DFT results

hydroxylated (0001) surface of hexagonal La₂O₃ with 10.0 OH groups per nm², Zr atom (in C9H24N3Zr; bonded to 3 N, and to 2 O of the surface) of the adsorbed product of the step O-H* + Zr(NEtMe)4 → O-Zr(NEtMe)3* + HNEtMe, surface coverage 0.83 nm⁻² by r2SCAN on r2SCAN+rVV10 geometries (remark: one of several forms of this termination; the surface is metastable, as it has a lower form; the product may have lower forms; a little less sure, as it converged slowly) => Bader charge of Zr (with the core hole, counting its charge) 2.43 e, adsorbate's gain of Bader electrons with the core hole (which overstates the charge transfer) 0.36